Simulation summary

Crystal & Space group & System & Method & Remark & Result & experiment \\
\hline
HfSi2O6 & C222 & - & hybrid DFT (HSE06) & - & calculated band-gap energy 6.6 eV & - \\
Ruddlesden–Popper Zr2Ba3O7 & - & - & DFT-PBE & - & calculated band-gap energy 3.2 eV & - \\
Ti2SSe3 & P3m1 & - & DFT (LDA) & - & volume 20 Å³ per atom & - \\
CuNiO2 & P4/mmm & - & DFT (LDA) & doubtful & D(E) averaged from about 0.2 eV below to about 0.2 eV above EF 0.785 states/eV per atom; average vF 4.400 10⁵ m/s & - \\
Co4Ni3Cu & Pmmm & - & r2SCAN+rVV10 & doubtful: it includes the strain energy of another functional's geometry & heat of formation 0.0 eV atom⁻¹ & - \\
Al3GaAs2Sb2 & P3m1 & - & DFT (r2SCAN) & - & volume 26 Å³ per atom & - \\
SiC (silicon carbide) & P3m1 & +1.5% biaxial strain in the (10-10) plane & DFT (r2SCAN) & - & conduction-band effective mass 0.36 m₀ & unstrained SiC (phase not stated): electron mass = 0.6 m_e \\
NiCo2Fe & Pmm2 & - & RPBE & - & calculated band-gap energy 0.0 eV & - \\
PbSnO3 & Amm2 & - & DFT-PBEsol & doubtful: it includes the strain energy of another functional's geometry & heat of formation -1.5 eV atom⁻¹ & - \\
AlB7P8 & P-6m2 & at 4.5 GPa & PET-MAD-S 1.6+D3(BJ) (machine-learned potential) & - & volume 15 Å³ per atom & - \\
Ni3Co3FeMn & P4mm & +4.5% uniaxial strain along [001] & DFT-PBEsol & - & magnetic moment per atom 1.4 μ_B/atom & - \\
SnGeSi4N8 & Pm & +2.4% biaxial strain in the (001) plane, other dimensions held & GFN1-xTB (tight binding) & - & reciprocal of the direction-averaged inverse hole effective mass 2.292 m₀; E_strain 14.33 meV per atom; mean in-plane stress σ∥ (positive = tensile) 7.805 GPa & - \\